First-principles data

Formula; System; Method; Remark; Result
amorphous In-Ga-Zn oxide (In:Ga:Zn = 1:4:1); "O atom (bonded to 2 Ga and 1 Zn; 3.59 Å from the defect) at interstitial H (charge -1; as H on metal; nearest metals Ga at 1.7 Å, Zn at 1.9 Å, Zn at 2.6 Å, Ga at 3.1 Å and Ga at 3.3 Å)"; HSE06 on r2SCAN geometries; "such values missed their lab check; a learned potential made the glass; usually not the lowest form at this charge"; C_Q(¹⁷O) 4.96 MHz
aqueous-phase rupture of the W–O linkage in WO2(OH)-OWO2OH, a cluster mimicking WO3, by HF2⁻ in the presence of NH4⁺; 3 extra explicit H2O, [preassociated etchant] = 1 M, via initial coordination of the entering group to the metal; LC-ωPBE-D3(BJ)/SMD//B3LYP-D4; "this method missed its lab check; the change with temperature is unreliable; the vibrations don't confirm a saddle; the metal has fewer neighbors than in many solids, so may react far more easily than its film; the metal may hold too few waters; ωB97M-V's barriers on metals are below measured ones; forms with a further bridge, which can be much lower, were left out"; log10(k_Eyring/s⁻¹) per bond at 80 °C with 1 mol/L pre-associated etchant 5.1
Mo(C6H6)(CO)3 adsorbed on the Mo(110) surface precovered with 11.4 × 10^14 H atoms/cm²; periodic surface cell of 1.75 square nanometres; RPBE//rev-vdW-DF2; the same calculation in rev-vdW-DF2 missed its lab check on clean surfaces; ΔE_ads (negative for stable adsorption) -1.75 eV
wurtzite BeO; W_Be; HSE06; -; FWHM at 300 K of the luminescence from electron capture by a centre of charge +2 0.82 eV